Calculated properties

formula & space group & functional & mean distance from Be to its nearest neighbour [Å] & mean distance from Cd to its nearest neighbour [Å] \\
\hline
Be3Cd2STe4 & Cm & hybrid DFT (HSE06) & 2.290 & 2.676 \\